First-principles data

r²SCAN predicts that LN-type zinc metastannate has a hole eff. mass (directional harmonic avg.) of 2.288 m₀.
r2SCAN+rVV10 predicts that trigonal CaB₂F₈ (space group P3̄m1) (remark: doubtful) has a hole eff. mass (directional harmonic avg.) of 7.040 m₀.
mTASK predicts that trigonal LaHfBiO₆ (space group P312) (remark: doubtful: the run may have ended in a false, metastable or unconverged electronic or spin state) has a hole eff. mass (directional harmonic avg.) of 2.121 m₀.
r²SCAN gives monoclinic LiCaFeO₃ (space group C2) (remark: doubtful) a hole eff. mass (directional harmonic avg.) of 3.003 m₀.
optB88-vdW predicts that monoclinic C₁₂H₁₂S₄ (space group P2₁/c) (at p = 1 GPa) has a hole eff. mass (directional harmonic avg.) of 0.807 m₀.
r²SCAN predicts that trigonal Na₂Ta₂Se₃S (space group P3m1) (+2% biaxial (0001) strain at constant perpendicular cell length) has a hole eff. mass (directional harmonic avg.) of 0.662 m₀, a strain energy Es of 9.751 meV per atom and a half-trace of the in-plane stress tensor (compression negative) of 3.824 GPa.
r2SCAN+D3(BJ) predicts that trigonal InAlPAs (space group P3m1) (uniaxial [11̄00] strain of +1.5%) has a hole eff. mass (directional harmonic avg.) of 0.245 m₀, a strain energy Es of 1.690 meV per atom and an applied uniaxial stress (σ > 0 for tension) of 1.543 GPa.
r²SCAN predicts that tetragonal Al₂GeSe (space group I4̄2d) ((001) in-plane biaxial strain of -2.4%) has a hole eff. mass (directional harmonic avg.) of 0.453 m₀, a strain energy Es of 9.257 meV per atom and a half-trace of the in-plane stress tensor (compression negative) of -2.643 GPa.
PBEsol gives monoclinic Rb₂InGaAs₂O (space group Cm) (at p = 3 GPa) (remark: doubtful) a hole eff. mass (directional harmonic avg.) of 0.365 m₀.
PBEsol gives trigonal BaMg₂P₂O₈ (space group P3̄) ((0001) in-plane biaxial strain of -3%) (remark: doubtful) a hole eff. mass (directional harmonic avg.) of 4.396 m₀.
PBEsol gives monoclinic In₃Ga₄P₆As (space group Cm) ((100) in-plane biaxial strain of -2.25%) a hole eff. mass (directional harmonic avg.) of 0.168 m₀, a strain energy Es of 11.03 meV per atom and a half-trace of the in-plane stress tensor (compression negative) of -3.473 GPa.
AM05 gives triclinic Rb₂Hg₃Pb₂S₈ (space group P1̄) a hole eff. mass (directional harmonic avg.) of 1.243 m₀.
r2SCAN+rVV10 predicts that monoclinic MoTlOCl₄ (space group C2) has a hole eff. mass (directional harmonic avg.) of 1.080 m₀ and a maximum local spin moment of 0.837 Bohr magnetons.
PBEsol predicts that cubic CsBaP (space group F4̄3m) has a hole eff. mass (directional harmonic avg.) of 0.899 m₀, a VRH shear modulus G of 6.35 GPa, a Young's modulus (Voigt–Reuss–Hill average) of 17.41 GPa, a second-order elastic constant C11 of 41.52 GPa and a second-order elastic constant C12 of 12.97 GPa.
vdW-DF predicts that GaS (space group R-3m) (-2% biaxial strain in the (10-10) plane) has a hole eff. mass (directional harmonic avg.) of 0.448 m₀.
mBJ gives orthorhombic BaSnHf₂O₆ (space group Pmm2) (remark: doubtful) a hole eff. mass (directional harmonic avg.) of 2.086 m₀.
PBEsol predicts that tetragonal HfZrPt₂AlBi (space group I4̄) (uniaxial [001] strain of +2%) has a hole eff. mass (directional harmonic avg.) of 0.574 m₀, a strain energy Es of 3.540 meV per atom and an applied uniaxial stress (σ > 0 for tension) of 2.716 GPa.
PBEsol+SOC predicts that GdAgOSe (space group P4/nmm) has a hole eff. mass (directional harmonic avg.) of 0.336 m₀, a maximum local spin moment of 6.728 Bohr magnetons and a largest orbital moment magnitude on any atom of 0.025 Bohr magnetons.
r²SCAN predicts that monoclinic GdY₃Ga₄O₁₂ (space group Pm) has a hole eff. mass (directional harmonic avg.) of 1.253 m₀ and a maximum local spin moment of 6.920 Bohr magnetons.
r²SCAN predicts that tetragonal Rb₂CdGeTe₄ (space group I4̄2m) (lattice parameters set to Cs₂CdGeTe₄ values) has a hole eff. mass (directional harmonic avg.) of 0.830 m₀.
PBEsol predicts that monoclinic In₂GaAlO₆ (space group Cm) ((010) in-plane biaxial strain of +1%) (remark: doubtful) has a hole eff. mass (directional harmonic avg.) of 3.389 m₀.
PBEsol gives Rb2BaCd2S4 (space group C2/m) (remark: doubtful) a hole eff. mass (directional harmonic avg.) of 1.244 m₀.
r2SCAN+D3(BJ) gives monoclinic C₄OS₅ (space group Pc) (at p = 2 GPa) a hole eff. mass (directional harmonic avg.) of 1.551 m₀.
r²SCAN gives rhombohedral Li₇TaO₆ (space group R3) (+1.5% shear, axes [112̄0] and [11̄00]) a hole eff. mass (directional harmonic avg.) of 1.210 m₀, a strain energy Es of 0.389 meV per atom and a shearing stress (τ) of 0.943 GPa.